HSE06 run on orthorhombic Sc3CuO (110) surface [Cmcm], thickness t = 9.4 Å finished: density of states within about 0.2 eV of the Fermi level = 0.609 states/eV per atom
MS1 run on monoclinic TaNi2Te3 [P21/m], 2D sheet, 2-layer finished: work function = 4.59 eV
HSE06 run on monoclinic HfVO4 (100) surface [C2/m], thickness t = 18.1 Å finished: magnetic moment = 0.17 μB per atom
PBEsol run on tetragonal Ta3Ru2Al (110) surface [P4/mmm], thickness t = 4.2 Å finished: calculated band gap = 0.00 eV
r2SCAN run on orthorhombic Mg2RuAl [Cmcm] finished: volume = 17.5 Å³ per atom
PBEsol+DMFT run on orthorhombic Ru2CoPtAl4 [Cmmm], V_Co⁰ defect, supercell size: 32 atoms finished: largest lasting moment of a d shell in the paramagnet = 0.215 μB, largest instantaneous moment of a d shell = 1.367 μB
LAK run on tetragonal MgBi2O6 (001) surface [P42/mnm], thickness t = 4.9 Å finished: ionization energy = 6.97 eV
HSE06 run on tetragonal Cs2HfBr5I [I4mm] (remark: doubtful) finished: electron effective mass = 1.50 electron masses
r2SCAN run on Nb3MoRu2, film, in (010) orientation,, ~13 Å slab cut parallel to {110} of the cubic parent structure, with Ir occupying the outermost Ru sites finished: density of states within about 0.2 eV of the Fermi level = 0.539 states/eV per atom
HISS run on orthorhombic SnZnSe2 [Pmmn], Sn_Zn⁰ defect, supercell size: 32 atoms finished: calculated widest gap near the Fermi level = 0.829 eV, calculated gap between filled and empty levels = 0.829 eV
HISS run on TiAuAl, film, in (11-20) orientation,, around 11 angstroms thick, outermost aluminum swapped out for gallium (remark: doubtful) finished: work function = 4.52 eV
r2SCAN run on triclinic Sn2Ge5 [P-1], Ge_Sn⁰ defect (next to 3 Ge and 1 Sn), supercell size: 28 atoms finished: mean outward shift of the defect site's first shell of neighbours = -0.131 Å, largest shift of a host atom = 0.150 Å
r2SCAN run on hexagonal BaCrS3 [P63/mmc], Al_Cr defect, 1 in every 6 substituted finished: density of states within about 0.4 eV of the Fermi level = 0.600 states/eV per atom, spin polarisation near the Fermi level = 57.40 %, net spin moment of the cell = 9.315 μB, largest spin moment on one atom = 2.436 μB
r2SCAN run on orthorhombic LaIrAl (010) surface [Pnma], thickness t = 4.2 Å finished: calculated band gap = 0.00 eV
PBEsol run on cubic Rb2CaNiF6 [Fm-3m], V_F⁰ defect, 30-atom supercell, referenced to the pure elements finished: formation energy = 4.98 eV
PBEsol run on hexagonal CaAu3Zn3 (0001) surface [P63/m], thickness t = 10.5 Å finished: surface energy = 0.95 J/m²